Calculated properties

PBEsol gives AcRh [P6₃/mmc] a net magnetic moment of 0.00 μB/atom. r²SCAN+U predicts that Mo₇Si₁₅BAsO₄₈ [P1] (remark: the magnetic order is undecided) has a lead of parallel spins over the best other order of -2 meV per magnetic atom.